{"formula": "rhombohedral ScGa₂AlS₆", "sg": "R3", "xc": "DFT (r2SCAN)", "effective mass of electrons [m_e]": 0.41}